monoclinic ZnSnAl4O8 in #12, +1.5% biaxial strain in the (001) plane by HSE06@PBE -> calculated band gap 1.38 eV
trigonal Rb2PtF6 in #164, +2.25% shear strain between [11-20] and [1-100] by DFT-r2SCAN -> static relative permittivity 5.5